Crystal & Case & Theory & Remark & IP [eV] \\
\hline
TlGaSe2 & sheet & PBEsol+D3(BJ) & doubtful & 5.3 \\